First-principles data

Within HSE12, orthorhombic Al2Zn2Ca in Fmmm, orthorhombic is found to have a density of states within about 0.4 eV of the Fermi energy of 0.292 states/eV per atom.
Zr4AlB7 in P-6m2 was studied in r²SCAN+D3(BJ)-ATM, where its density of states within about 0.4 eV of the Fermi energy equals 0.110 states/eV per atom.
Within HSE12s, Ca2Au2Ga in C2/m is found to have a density of states within about 0.4 eV of the Fermi energy of 0.386 states/eV per atom.
orthorhombic CuCaO2 in Cmmm, orthorhombic was studied in MS-B86bl, where its density of states within about 0.4 eV of the Fermi energy equals 0.174 states/eV per atom.
tetragonal Zn2Ru2NbHf3 in I4mm, tetragonal was studied in HSE06, where its density of states within about 0.4 eV of the Fermi energy equals 0.460 states/eV per atom, its shear modulus (VRH average) equals 70.02 GPa, its E_VRH equals 183.9 GPa, its ω_max(Γ) of the simulation cell equals 222.4 cm^-1, its mixing energy relative to Hf2RuZn and Nb2RuZn in the P4/mmm structure equals 32.99 meV atom⁻¹ and its Voigt-Reuss-Hill Poisson ratio ν_VRH equals 0.313.
SrCa2LaNi in P4/mmm was studied in HISS, where its density of states within about 0.4 eV of the Fermi energy equals 0.702 states/eV per atom.
Within PBEsol+SOC, orthorhombic GaCrIr2O8 in Immm, orthorhombic (remark: doubtful: the run may have ended in a false, metastable or unconverged electronic or spin state) is found to have a density of states within about 0.4 eV of the Fermi energy of 0.601 states/eV per atom and a largest on-site spin moment of 0.006 μB.
Hg2AuCu in P4/mmm was studied in HSE06, where its density of states within about 0.4 eV of the Fermi energy equals 0.249 states/eV per atom and its ω_max(Γ) of the simulation cell equals 148.1 cm^-1.
Within r²SCAN+rVV10, BaSrCaFeO5 in Imm2 is found to have a density of states within about 0.4 eV of the Fermi energy of 0.308 states/eV per atom, a near-EF spin polarization of -27.22 % and a largest on-site spin moment of 2.536 μB.
Within HSE06, hexagonal SnV3C2 in P63/mmc, hexagonal (on the lattice of V3AlC2) is found to have a density of states within about 0.4 eV of the Fermi energy of 0.491 states/eV per atom.
orthorhombic Pd2Ni4Mg3Sb3 in Imm2, orthorhombic was studied in LDA (VWN), where its density of states within about 0.4 eV of the Fermi energy equals 0.436 states/eV per atom.
cubic Co4Mg3Si4 in I-43m, cubic was studied in WC, where its density of states within about 0.4 eV of the Fermi energy equals 0.422 states/eV per atom.
Within HSE06, tetragonal Ga3Rh2Ru in P4/mmm, tetragonal is found to have a density of states within about 0.4 eV of the Fermi energy of 0.182 states/eV per atom.
Within MS-B86bl, monoclinic TaSn3Se6Te2 in P2/m, monoclinic is found to have a density of states within about 0.4 eV of the Fermi energy of 0.226 states/eV per atom.
Within optB88-vdW, cubic AlAuMg in F-43m, cubic is found to have a density of states within about 0.4 eV of the Fermi energy of 0.393 states/eV per atom.
Within HSE06, TiN is found to have a density of states within about 0.4 eV of the Fermi energy of 0.322 states/eV per atom and an ω_max(Γ) of the simulation cell of 577.0 cm^-1.